Calculated properties

Hf$_2$ScRbO$_6$ (space group #156) / r2SCAN+rVV10 / calculated density: 7.63 g/cm³ / signed distance to the hull of all other phases (positive above): 136 meV atom⁻¹ / cohesive energy per atom: 6.97 eV per atom